With r²SCAN, we obtain for the F6GaLiMg (110) surface [No. 102] a surface energy σ of 0.72 J/m².

Calculations on the Cu2OTi3 (110) surface [No. 213] with r²SCAN yield a surface energy σ of 2.01 J/m².

Calculations on the AlGeV6 (102) surface [No. 123] with r²SCAN yield a surface energy σ of 2.38 J/m².

With r²SCAN, we obtain for the (01-18) surface of Fe3Ni2 [R-3m] a surface energy σ of 2.26 J/m².

Calculations on the C2MoY (101) surface [No. 62] with PBEsol yield a surface energy σ of 1.78 J/m².

Calculations on the Nb5W3 (01-15) surface [No. 166] with r²SCAN yield a surface energy σ of 2.84 J/m².

With r²SCAN, we obtain for the CdO8Zn7 (21-30) surface [No. 156] a surface energy σ of 1.08 J/m².

With r2SCAN+rVV10, we obtain for the Ba2SiTe4 (11-2) surface [No. 11] a surface energy σ of 0.41 J/m².

Calculations on the P2Pd4Sr (100) surface [No. 136] with r²SCAN yield a surface energy σ of 1.04 J/m².

Calculations on the (112) surface of TiIrGe [Pnma] with r²SCAN yield a surface energy σ of 1.67 J/m².

With r2SCAN+U, we obtain for the Ag2MnO4Zn (100) surface [No. 10] (remark: may be polar) a surface energy σ of 0.91 J/m².

Calculations on the C4NbTi4 (31-2) surface [No. 12] with r²SCAN yield a surface energy σ of 1.97 J/m².